Calculated properties

According to GGA-PBEsol, NbCo2 (Fd-3m) has a density of states within about 0.4 eV of the Fermi energy of 1.519 states/eV per atom.
According to rVV10, AgAuBr2Cl2 (P-1) (-3% biaxial strain in the (001) plane) has a lowest optical-branch frequency at the BZ center (negative for an imaginary mode) of 26.03 cm⁻¹.
According to GGA-PBEsol, ScLuO3 (P-6m2) has an electron band mass of 0.43 m0.
According to DFT-LDA, Tl2PdHgCl6 (C2/m) (+3% shear strain between [001] and [010]) has an elastic strain energy of 0.806 meV atom⁻¹ and a τ_shear of 0.357 GPa.
According to GGA-PBEsol, LiPd2Ni9 (P-3m1) has a volume per atom of 11.2 Å^3/atom.
According to r2SCAN meta-GGA, CuInS2 (R3m) has a compression modulus of 68 GPa. Measurements on CuInS2 (chalcopyrite, I-42d) find a bulk modulus of 71.1 GPa.
According to HSE06 hybrid DFT, Ag2CdGeS2Se2 (C2) has a volumetric mass density of 5.199 g cm⁻³, a mean nearest-neighbour (NN) spacing of 2.393 Å, a cell length a of 13.27 Å, a unit-cell parameter b of 5.749 Å, a c-axis lattice parameter of 5.761 Å and a lattice angle β of the conventional cell of 115.1 deg.
At the PBEsol+D3(BJ) level, zinc-blende cadmium telluride shows a computed lowest direct bandgap of 0.784 eV. As measured, it has a band gap of 1.5 eV (bulk).
According to r2SCAN meta-GGA, Sc3InN4 (Pmmm) has a θD^el of 740.1 K.
According to PET-OMat-S (machine-learned potential), TiIrRhPb (I-4m2) has an elastic stiffness c44 of 54.43 GPa, a ν (Hill average) of 0.354, a longitudinal sound speed in the polycrystalline material of 4.261 km s⁻¹, a transverse sound velocity vt of the polycrystalline aggregate of 2.027 km s⁻¹ and a θD^el of 265.9 K.
At the r²SCAN+SOC level, WIr5 (Cmmm) shows a volume per atom of 14.4 Å^3/atom.
At the r²SCANh level, Cs2KAl3Bi3H3 (R3) shows a computed band gap of 1.41 eV.
At the r2SCAN meta-GGA level, Ca3Al2Te6 (R3) (-3% biaxial strain in the (0001) plane, other dimensions held) shows a computed lowest direct bandgap of 1.577 eV.
According to MACE-MPA-0 (machine-learned potential), Sc2AuAl3 (R-3m) has an elastic stiffness c44 of 65.76 GPa, a ν (Hill average) of 0.248, a longitudinal sound speed in the polycrystalline material of 5.906 km s⁻¹, a transverse sound velocity vt of the polycrystalline aggregate of 3.420 km s⁻¹ and a θD^el of 431.0 K.
According to G0W0+BSE, GaPOS3 (P1) has a binding energy of the lowest Q = 0 exciton of 0.609 eV, a photon energy of the first optically allowed exciton resonance of 4.790 eV and a n_BSE(589 nm) of 2.221.
According to HSE06 hybrid DFT, In2GeBi2 (C2/m) (remark: doubtful) has a ΔEf of 0.15 eV per atom.